{"formula": "clean (0001) facet of Ru", "case": "reaction Ru(EtCp)2 → C14H17Ru* + H* (by C-H scission; Ru(EtCp)2 = bis(ethylcyclopentadienyl)ruthenium) at a full inhibitor layer of HCOOH (bound by HCOOH → CHO2* + ½ H2; 7.6 per nm²), less one molecule per cell,, 1.57 nm² periodic slab model", "xc": "optB88-vdW//r2SCAN+rVV10", "remark": "not checked against measurements; an unconfirmed saddle", "ΔE‡ relative to the separated reactants [eV]": 0.75, "activation energy from the adsorbed state [eV]": 1.75, "shift of the transition-state energy by the inhibitor, inhibited less uninhibited surface, each at its best site [eV]": 2.42}
{"formula": "amorphous SiO2 with 4.1 OH per nm²", "case": "reaction O-H* + Ru(dmpd)2 → O-Ru(dmpd)* + Hdmpd (Ru(dmpd)2 = bis(2,4-dimethylpentadienyl)ruthenium) at a full inhibitor layer of bis(dimethylamino)dimethylsilane (bound by SiMe2(NMe2)2 + H* → SiC4H12N* + C2H7N; 2.1 per nm²), 1.45 nm² cell", "xc": "rev-vdW-DF2//r2SCAN+rVV10", "remark": "not checked against measurements; from a constrained structure, not a true saddle; one patch of a glass that a learned potential made; the slab has a lower form", "ΔE‡ relative to the separated reactants [eV]": 1.10, "activation energy from the adsorbed state [eV]": 1.92, "shift of the transition-state energy by the inhibitor, inhibited less uninhibited surface, each at its best site [eV]": 0.92}
{"formula": "bare Mo(110)", "case": "reaction Ru(EtCp)2 → C14H17Ru* + H* (by C-H scission; Ru(EtCp)2 = bis(ethylcyclopentadienyl)ruthenium) at a full inhibitor layer of trimethoxy(propyl)silane (bound by Si(nPr)(OMe)3 → SiC5H13O2* + CH2O* + ½ H2; 2.0 per nm²), 1.54 nm² cell", "xc": "optB88-vdW//r2SCAN+rVV10", "remark": "not checked against measurements; an unconfirmed saddle", "ΔE‡ relative to the separated reactants [eV]": 0.29, "activation energy from the adsorbed state [eV]": 1.26, "shift of the transition-state energy by the inhibitor, inhibited less uninhibited surface, each at its best site [eV]": 2.77}
{"formula": "NH₂/NH-terminated amorphous Si₃N₄ (4.3 NH₂/nm², 4.3 NH/nm²)", "case": "reaction [C5H7O2]* + Ru(EtCp)(NC4H4) → EtCp* + [C5H7O2]Ru(NC4H4) (Ru(EtCp)(NC4H4) = (ethylcyclopentadienyl)(pyrrolyl)ruthenium) at a full inhibitor layer of acetylacetone (enol) (bound by Hacac + NH2* → C5H7O2* + NH3; 3.4 per nm²), less one molecule per cell,, 1.16 nm² periodic slab model", "xc": "rev-vdW-DF2//r2SCAN+rVV10", "remark": "not checked against measurements; from a constrained structure, not a true saddle; its edge-sharing tetrahedra may be unusually reactive; one patch of a glass that a learned potential made; the slab has a lower form", "ΔE‡ relative to the separated reactants [eV]": 5.46, "activation energy from the adsorbed state [eV]": 6.18}
{"formula": "clean (110) facet of W", "case": "reaction [C4H7O]* + Ru(EtCp)2 → EtCp* + [C4H7O]Ru(EtCp)* (Ru(EtCp)2 = bis(ethylcyclopentadienyl)ruthenium) at a full inhibitor layer of butanal (bound by butanal → C4H7O* + ½ H2; 4.0 per nm²), 1.48 nm² periodic slab model", "xc": "rev-vdW-DF2//r2SCAN+rVV10", "remark": "not checked against measurements; from a constrained structure, not a true saddle", "ΔE‡ relative to the separated reactants [eV]": 5.17, "activation energy from the adsorbed state [eV]": 5.74}